Compound  Space group  Method  Remark  Volume [Å3/atom]
NaIrS2  P-3m1  MACE-MPA-0+D3(BJ) (machine-learned potential)  -  17.6
Mn₄GaGe₃  R3  DFT (PBEsol)  -  12.8
BaSrLaRuO₆  F-43m  MACE-MPA-0 (machine-learned potential)  not the ground state  15.9
Nb₂MoNi  Fm-3m  hybrid DFT (HSE06)  doubtful: a missing or small moment may come from starting with too little spin, or none  15.5